First-principles data

crystal & case & functional & remark & areal density of contacts between aluminum in the film and ruthenium in the electrode [per nm²] & length of the shortest contact between aluminum in the film and ruthenium in the electrode [Å] & mean contact distance between the film's aluminum and the electrode's ruthenium atoms [Å] & areal density of contacts between scandium in the film and ruthenium in the electrode [per nm²] & length of the shortest contact between scandium in the film and ruthenium in the electrode [Å] & mean contact distance between the film's scandium and the electrode's ruthenium atoms [Å] \\
\hline
short-circuited Ru(0001)/wurtzite Al0.67Sc0.33N(0001)/Ru(0001) capacitor & 8 cation planes thick, ordered alloy with zigzag chains of the rarer cation, hcp Ru strained to fit the film, abrupt single-domain model, with 1/3 N removed for each outermost cation at its top interface, polarized toward the top interface, at the interface that the polarization points toward & r2SCAN+rVV10 & not checked against measurements & 21.7 & 2.43 & 2.79 & 15.7 & 2.56 & 3.18 \\